Computed values

Compound & System & Method & Remark & WF of the uncoated surface [eV] \\
\hline
adsorbate-free Ir(111) surface & ordered monolayer of the thiol C2H6S (R-SH → RS* + ½ H2, R = ethyl), 5.24 molecules/nm², 1 per cell & r2SCAN+rVV10 on rev-vdW-DF2 geometries & not checked against measurements & 5.64 \\